Simulation summary

half-Heusler TaPtGa, Si_Ga center, at the chemical potential limit most favorable to the defect by r2SCAN with HSE06 band edges (remark: further charges may be stable) -> defect formation energy E^f for a mid-gap Fermi level 0.16 eV
MgAg2In (space group Fm-3m, no. 225), dilute Hf impurity by DFT-r2SCAN (remark: it replaces Mg; with a chemical potential of -0.46 eV for the replaced atom) -> impurity solution energy relative to its pure element 0.19 eV
Ge3Te2Se (space group P-3m1, no. 164), V_Te center, at the chemical potential limit most favorable to the defect by r2SCAN+rVV10 with HSE06 band edges (remark: further charges may be stable) -> defect formation energy of the +2 charge state for EF at the valence band edge 2.43 eV, defect formation energy of the 0 charge state for EF at the valence band edge 2.60 eV
MgAl2Se4 (space group R-3m, no. 166), V_Se center, Wyckoff 6c, x = 0, y = 0, z = 0.3 by r2SCAN+rVV10 with HSE06 band edges (remark: further charges may be stable) -> no. of unpaired e⁻ (charge +2) 0.00, no. of unpaired e⁻ (charge +1) 1, no. of unpaired e⁻ (charge 0) 0.00